Computed values

## Ra<sub>2</sub>LuSbO<sub>6</sub> in Fm-3m, No. 225
GGA-PBEsol results
compression modulus: 143 GPa

## Ba2MgBi2 in Ibam
GGA-PBEsol results
compression modulus: 30 GPa

## MoCo<sub>2</sub>Pt in I-4m2, No. 119
GGA-PBEsol results
compression modulus: 280 GPa

## KNaLiRhH<sub>6</sub> in F-43m, No. 216
PET-OMAD-S (machine-learned potential) results
compression modulus: 36 GPa

## Nb<sub>3</sub>Cr in C2/m, No. 12
r2SCAN meta-GGA results
compression modulus: 187 GPa

## PdPt<sub>3</sub>Sn<sub>8</sub> in Pm-3m, No. 221
GGA-PBEsol results
compression modulus: 105 GPa

## Sc<sub>6</sub>O<sub>4</sub>N in C2, No. 5
r2SCAN meta-GGA results
compression modulus: 166 GPa

## HfTa<sub>3</sub>WC<sub>5</sub> in I4mm, No. 107
PET-OMat-S (machine-learned potential) results
compression modulus: 302 GPa

## Zr<sub>2</sub>CoNi in P2<sub>1</sub>/m, No. 11
EAM (force field) results
remark: doubtful: it relaxed to a cell whose proportions differ from the given one's by over 8%
compression modulus: 129 GPa

## Fe2Co3Pt4 in C2/m
GGA-PBEsol results
compression modulus: 241 GPa

## Pd<sub>3</sub>PtCu<sub>2</sub>Al<sub>2</sub> in Fmm2, No. 42
r2SCAN meta-GGA results
compression modulus: 184 GPa

## Sr2MnReSi2 in P-4m2
GGA-PBEsol results
compression modulus: 25 GPa

## Na<sub>3</sub>AsS<sub>4</sub> in Pmn2<sub>1</sub>, No. 31
PET-OMAD-S (machine-learned potential) results
compression modulus: 23 GPa

## Mg4SiGeO8 in Pmc21
SevenNet-0 (machine-learned potential) results
compression modulus: 112 GPa

## HgZn<sub>7</sub>S<sub>7</sub>Te in Pm, No. 6
MACE-MPA-0 (machine-learned potential) results
compression modulus: 61 GPa

## Pd<sub>9</sub>GaSn<sub>2</sub> in P4/mmm, No. 123
optB88-vdW results
compression modulus: 144 GPa

## FePd<sub>4</sub>Co<sub>2</sub>Pt<sub>2</sub> in C2/m, No. 12
EAM (force field) results
compression modulus: 217 GPa

## Pt4Cu3 in I4/mmm
MEAM (force field) results
compression modulus: 195 GPa

## MgCd5Y8Ag2 in I4/mmm
PET-MAD-S 1.6 (machine-learned potential) results
compression modulus: 60 GPa

## Sr<sub>3</sub>AsSb in Pmmn, No. 59
GGA-PBEsol results
compression modulus: 35 GPa

## Mg<sub>3</sub>NiO<sub>4</sub> in Cmmm, No. 65
rigid-ion Morse (force field) results
compression modulus: 174 GPa

## YNi<sub>2</sub>Zn<sub>4</sub> in P4<sub>2</sub>/mnm, No. 136
MACE-MPA-0 (machine-learned potential) results
compression modulus: 90 GPa

## Y<sub>3</sub>RuGa<sub>3</sub>Ge<sub>2</sub> in P-62m, No. 189
GGA-PBEsol results
compression modulus: 99 GPa

## CrAsSe in P213
GGA-PBEsol results
compression modulus: 100 GPa

## Co<sub>6</sub>Mg<sub>3</sub>Al<sub>2</sub>Si in Immm, No. 71
r2SCAN meta-GGA results
compression modulus: 162 GPa

## Sn<sub>5</sub>GeSi<sub>6</sub>C<sub>4</sub> in Fmm2, No. 42
MACE-MPA-0 (machine-learned potential) results
remark: doubtful: it relaxed to a cell whose proportions differ from the given one's by over 8%
compression modulus: 89 GPa

## Cu<sub>2</sub>HgGeS<sub>3</sub>Te in Cm, No. 8
GGA-PBEsol results
compression modulus: 70 GPa

## ordered CsI<sub>1.5</sub>Br<sub>0.5</sub> in Cm, No. 8
HSE06 hybrid DFT results
compression modulus: 7 GPa

## Sc4Ni6SnGe3 in Pm
MACE-MPA-0 (machine-learned potential) results
compression modulus: 123 GPa

## ordered In<sub>0.5</sub>Al<sub>0.5</sub>S in C2, No. 5
PET-OMat-S (machine-learned potential) results
remark: doubtful: it relaxed to a cell whose proportions differ from the given one's by over 8%
compression modulus: 8 GPa

## Pt2Cu3 in P42/m
PET-OMAD-S (machine-learned potential) results
compression modulus: 192 GPa

## ordered Mg<sub>0.5</sub>Zn<sub>0.5</sub>Pd in Immm, No. 71
GGA-PBEsol results
compression modulus: 134 GPa